[DFT-r2SCAN] Cr1 Pt6 Ta1 (#123): 400–700 nm absorption cross section per volume of a sphere in water in the small-particle limit = 8.7 μm²/μm³, 700–1350 nm absorption cross section per volume of a sphere in water in the small-particle limit = 3.0 μm²/μm³